Simulation summary

Task: estimate the r²SCAN result for the neutral Ni vacancy in Heusler Ni2HfAl (Ni-rich chemical potentials).
Answer: E_form 0.95 eV